| Formula | Symmetry | Method | Result |
|---|---|---|---|
| Ra2BiTaO6 | R32, rhombohedral | DFT-HSE06 | volume 16.4 Å³ per atom |
| TiNiAl2 | Cmcm, orthorhombic | DFT-r2SCAN | magnetic moment 0.00 μB per atom |